Simulation summary

PBEsol run on Cr6MgP4 (P-6m2, hexagonal), neutral chromium monovacancy (4-fold site), 33-site supercell finished: mean radial displacement of the defect's first coordination shell (positive outward) = -0.025 angstrom, largest displacement of a host atom = 0.192 angstrom
r2SCAN run on Al4As4B3P3 (R3m, rhombohedral), neutral arsenic monovacancy (site 3 of 4), 56-site supercell (remark: doubtful: the result may have an error that comes from the set-up or the analysis) finished: mean radial displacement of the defect's first coordination shell (positive outward) = 0.248 angstrom
r2SCAN run on GaRuScZr (P4mm, tetragonal), neutral zirconium-on-gallium antisite defect, 32-site supercell finished: mean radial displacement of the defect's first coordination shell (positive outward) = -0.001 angstrom, largest displacement of a host atom = 0.169 angstrom
r2SCAN run on Ag2GaInY4 (R-3m, rhombohedral), neutral yttrium monovacancy (14-fold site), 32-site supercell finished: mean radial displacement of the defect's first coordination shell (positive outward) = -0.048 angstrom, largest displacement of a host atom = 0.418 angstrom
PBEsol run on B3CoFeNi (Pm, monoclinic), neutral cobalt-on-iron antisite defect (site 1 of 2), 48-site supercell finished: mean radial displacement of the defect's first coordination shell (positive outward) = 0.003 angstrom, largest displacement of a host atom = 0.018 angstrom
r2SCAN run on AsIn8P6Sb (Amm2, orthorhombic), neutral indium monovacancy (next to 4 P), 32-site supercell finished: mean radial displacement of the defect's first coordination shell (positive outward) = -0.138 angstrom, largest displacement of a host atom = 0.150 angstrom
r2SCAN run on zinc-blende ClLi, neutral lithium monovacancy, 54-site supercell finished: mean radial displacement of the defect's first coordination shell (positive outward) = 0.121 angstrom, largest displacement of a host atom = 0.121 angstrom
r2SCAN run on Al3ScZr12 (P4/mmm, tetragonal), neutral zirconium monovacancy (site 4 of 5), 32-site supercell finished: mean radial displacement of the defect's first coordination shell (positive outward) = -0.021 angstrom, largest displacement of a host atom = 0.235 angstrom
r2SCAN run on Ir3Si7 (Im-3m, cubic), neutral iridium monovacancy, 40-site supercell finished: mean radial displacement of the defect's first coordination shell (positive outward) = -0.171 angstrom, largest displacement of a host atom = 0.239 angstrom
HSE06 run on MgTiTa2O8 (C2), neutral Ta vacancy (8-fold site), 48-atom cell finished: mean radial displacement of the defect's first coordination shell (positive outward) = 0.311 angstrom, largest displacement of a host atom = 0.700 angstrom
r2SCAN run on KOsF6 (R-3), neutral F vacancy, 24-atom cell finished: mean radial displacement of the defect's first coordination shell (positive outward) = 0.132 angstrom, largest displacement of a host atom = 0.472 angstrom
PBEsol run on AgBa2 (P31m, trigonal), neutral barium monovacancy (4-fold site), 27-site supercell finished: mean radial displacement of the defect's first coordination shell (positive outward) = 0.191 angstrom, largest displacement of a host atom = 0.837 angstrom
r2SCAN run on BaBiCuTe3 (P-1, triclinic), neutral copper-on-bismuth antisite defect, 36-site supercell finished: mean radial displacement of the defect's first coordination shell (positive outward) = -0.125 angstrom, largest displacement of a host atom = 0.649 angstrom
r2SCAN run on Sr2Fe2OSe2F2 (I4/mmm), neutral Sr vacancy, 36-atom cell finished: mean radial displacement of the defect's first coordination shell (positive outward) = 0.231 angstrom, largest displacement of a host atom = 0.239 angstrom
r2SCAN run on SrAuSi (P3m1), neutral Au vacancy, 54-atom cell finished: mean radial displacement of the defect's first coordination shell (positive outward) = 0.129 angstrom, largest displacement of a host atom = 0.129 angstrom
r2SCAN run on Ti3Rh2In3 (P-62m), neutral Rh-on-Ti antisite, 24-atom cell finished: mean radial displacement of the defect's first coordination shell (positive outward) = -0.009 angstrom, largest displacement of a host atom = 0.120 angstrom